Formula  Symmetry  Functional  Electron effective mass m* [mₑ]
trigonal Cd1 Mg5 S1 Se5  P31m  DFT (PBEsol)  0.18